First-principles data

Task: estimate the r2SCAN result for Al5N2P2As (I-4m2).
Answer: heat of formation -0.78 eV atom⁻¹

Q: What does rVV10 give for C3H9IPb (P21/m)?
A: The heat of formation is -0.13 eV atom⁻¹.

Task: estimate the PET-MAD-S 1.6 (machine-learned potential) result for Zr2WTaC4 (R-3m).
Answer: heat of formation -0.71 eV atom⁻¹

Q: What does PBEsol give for Ga3AgAsPSe2 (P1)?
A: The heat of formation is -0.37 eV atom⁻¹.